Computed values

r²SCAN predicts that a Si dangling bond (backed by three Si, a centre of the Pb family) with added SH near the interface of SiO2 layer on Si(001) (model no. 3) (0.9 Å into the Si from interface 1) (remark: one site in one model; shallow levels aren't counted; a lower structure may be missing) has a charge state stable for all Fermi levels in the Si band gap of 0.00 e.